1. melt-quenched amorphous InGaZnO₄ (quench rate 3 K/ps), H atom (no metal; nearest O at 2.88 and 2.93 Å; H at 0.767 Å) at an O vacancy holding two H (charge +1; as H2; the missing O was bonded to 1 In, 1 Ga and 1 Zn; nearest metals In at 2.1 Å, Zn at 2.4 Å, Zn at 2.9 Å, Ga at 3.0 Å and Ga at 3.2 Å): DFT-r2SCAN (remark: not checked against measurements; a learned potential made the glass; it may ionize in a larger cell; this form is never the stable one in HSE06) A_iso(¹H) -29.2 MHz, smallest-magnitude principal value of the ¹H hyperfine tensor -4.4 MHz, ¹H hyperfine coupling tensor principal component (intermediate in magnitude) -41.3 MHz, ¹H hyperfine interaction along the principal axis of strongest coupling -42.0 MHz